Simulation summary

Crystal & Symmetry & Functional & Net magnetic moment [μB per atom] \\
\hline
CrOF$_{2}$ & C2/c & r2SCAN+rVV10 & 0.50 \\
Lu$_{2}$Mn$_{6}$O$_{9}$ & Cmcm & r2SCAN+U & 0.59 \\
Na$_{2}$MoSiF$_{6}$ & Fm$\bar{3}$m & r2SCAN+U & 0.00 \\
NiOsP & Pnma & DFT (r2SCAN) & 0.00 \\
double perovskite Sr$_{2}$ScTaO$_{6}$ & P2$_{1}$/c & hybrid DFT (HSE06) & 0.00 \\
Rb$_{2}$TcF$_{6}$ & P$\bar{3}$m1 & DFT (r2SCAN) & 0.00 \\
TlAuSe2 & Pmmm & DFT (r2SCAN) & 0.00 \\
Fe$_{2}$F$_{5}$ & C2/c & DFT (PBE) & 0.00 \\